formula & symmetry & case & theory & remark & ω$_{max}$(Γ) [cm⁻¹] \\
\hline
monoclinic benzene (C6H6) & P21/c & at 1 GPa & HSE06+D3 & without LO-TO splitting & 3224 \\
La$_2$Cs$_2$SSe$_3$ & P3m1, #156 & - & DFT (r2SCAN) & without LO-TO splitting & 232 \\
NbTaY$_2$O$_8$ & P2, #3 & - & SevenNet-0 (machine-learned potential) & without LO-TO splitting & 775 \\
V5Ru4Pt & P4/mmm & - & PET-OMat-S (machine-learned potential) & without LO-TO splitting & 209 \\